Calculated properties

bare TiN(111), ending in Ti, surface Ti atom (bonded to 3 N, and to O of the adsorbate; level with the adsorbate-free surface's top heavy atom; one of 6 alike) beside reacted RuO4 (split into Ru (on Ti) and 4 × O (on Ti)), coverage 1.08 per nm² by RPBE ΔSCF on r2SCAN+rVV10 geometries (remark: its lab check passed, but had no case like this; other products may be lower) → ΔE_B(Ti 2p3/2) relative to the substrate line -0.29 eV
aluminum nitride (space group P6₃mc), substitutional Fe on the Al site at a mixed-type threading dislocation with b = a + c, slip vector 1/3⟨11-23⟩, slip plane (11̄00), line sense [0001], minimum-energy core found, single defect in a cell 10.0 Å long along the line by HSE06 on r2SCAN geometries (remark: not checked against measurements) → ground-state charge of the core-segregated defect with E_F at the middle of the band gap -1 e, thermodynamically stable defect charge state in bulk, midgap Fermi level 0.00 e, charge transition level ε(+1/0) at the dislocation core, relative to the bulk VBM 1.65 eV, charge transition level ε(0/-1) at the dislocation core, relative to the bulk VBM 2.70 eV, charge transition level ε(-1/-2) at the dislocation core, relative to the bulk VBM 4.09 eV, Fermi level above the bulk VBM at which the defect in the bulk changes between charge states +1 and 0 0.39 eV
the gas-phase reaction [ZnMe(OH)]2 → 2 ZnMe(OH) by ωB97M-V//PBE0-D3(BJ) (remark: not checked against measurements) → free energy change ΔG for the reaction at 700 K, 1 bar 20 kJ mol⁻¹
monoclinic hafnium oxide, W_Hf–Al_Hf center, charge 0, spin 1/2, about C1 symmetry, nucleus: O with 1 W at 1.93 Å and 2 Hf at 2.16 Å, 1.93 Å from the atom with the most spin by hybrid DFT (HSE06) → a_iso(¹⁷O) 3.24 MHz, A_dip(¹⁷O) (A∥ = A_iso + 2A_dip) -5.79 MHz, N↑ − N↓ in the atom's Voronoi cell 0.033 electrons, spin-up minus spin-down p occupation in the atom's PAW sphere 0.005 electrons
rhodium silicide (space group Pnma), K_Si, chemical potentials bounded by the elemental phases or spontaneous vacancy formation, competing compounds not considered by optB86b-vdW on r2SCAN geometries (remark: not checked against measurements) → heat of solution of bulk potassium at the Rh-rich limit 3.68 eV, heat of solution of bulk potassium at the Si-rich limit 5.25 eV
6-layer WS₂ in the AbA/BcB/AbA/BcB/CaC/BcB stacking order, anion positions in capital letters, lowest atomic plane first by optB86b-vdW (remark: not checked against measurements) → valence band edge E_v relative to the vacuum above the top surface -5.311 eV, conduction band edge with respect to the vacuum level above the slab -4.237 eV
F_O defect in a-In-Ga-O (In/Ga = 1/1), parent site O, CN = 3: Ga (1.83 Å), In (2.09 Å), In (2.10 Å) by hybrid DFT (HSE06) (remark: a learned potential made the glass; not checked against measurements; one site in one model; includes a lasting rearrangement of the glass) → Fermi level, counted upwards from the conduction band minimum, at which the ion takes two electrons and parts into a neutral O vacancy and a distant ion (charge +1) 0.91 eV
sapphire (alumina), Oᵢ–La_Al center, charge -1, spin 1/2, about C1 symmetry, nucleus: Al with 7 O at 1.84 to 2.12 Å, 1.85 Å from the atom with the most spin by r2SCAN on HSE06 geometries (remark: this charge is never the stable one; the isotropic part lacks core polarization) → isotropic component of the aluminum-27 hyperfine interaction -24.5 MHz, axial part b of the aluminum-27 hyperfine interaction (A∥ = A_iso + 2b) 1.21 MHz
gaseous NiFCl, name: chlorofluoronickel by G0W0@ωB97X-D3(BJ)//ωB97X-D3(BJ) (remark: not checked against measurements) → negative of the energy of occupied level 1 relative to vacuum, counted from the highest, degenerate levels grouped 12.3 eV, negative of the energy of occupied level 2 relative to vacuum, counted from the highest, degenerate levels grouped 12.3 eV, negative of the energy of occupied level 3 relative to vacuum, counted from the highest, degenerate levels grouped 12.4 eV, negative of the energy of occupied level 4 relative to vacuum, counted from the highest, degenerate levels grouped 13.0 eV, negative of the energy of occupied level 5 relative to vacuum, counted from the highest, degenerate levels grouped 13.5 eV, negative of the energy of occupied level 6 relative to vacuum, counted from the highest, degenerate levels grouped 13.9 eV
the reaction Al(CH2CHCH2)I* → AlI* + CH2CHCH2* on Al-terminated Ni2Al3(10-11) by harmonic transition-state theory on rev-vdW-DF2 (remark: this method missed its lab check on barriers) → lg(k_fwd/s⁻¹) at 200 °C 5.0, lg(k_fwd/s⁻¹) at 300 °C 6.5, lg(k_fwd/s⁻¹) at 400 °C 7.6, base-10 logarithm of the per-site reverse rate constant in s⁻¹ at 300 °C and unit coverages 4.5
surface reaction CH₃NCH₂* → CH₃N* + CH₂* on θ-phase CuAl₂(101) (Al/Cu termination) by harmonic transition-state theory on rev-vdW-DF2 (remark: this method missed its lab check on barriers) → lg(k_fwd/s⁻¹) at 200 °C -1.6, lg(k_fwd/s⁻¹) at 300 °C 1.1, lg(k_fwd/s⁻¹) at 400 °C 3.0, base-10 logarithm of the per-site reverse rate constant in s⁻¹ at 300 °C and unit coverages -2.0, log10 γ at 300 °C, γ = reaction probability per gas-surface collision -3.6
splitting of surface-bound SiH₂I₂ into adsorbed SiH₂I and one iodine adatom on the silicon-terminated (110) face of Mo₃Si precovered with 14.8 fluorine atoms per square nanometer, simulation cell of 1.35 nm² in the surface plane by RPBE//rev-vdW-DF2 (remark: the surface itself rearranges; the layer rearranges into a lower form than its reference; an adsorbed state may be short-lived; it may split as it lands; the layer has a lower arrangement that the search missed; counts from the reactant's rearranged layer; the top may be too high, as its layer is in a higher form than the reactant's; may include a further rebuilding of the surface; only an estimate, as no saddle converged; the reactant is unbound in this method, so this means little) → energy barrier for the surface reaction from the adsorbed initial state 3.79 eV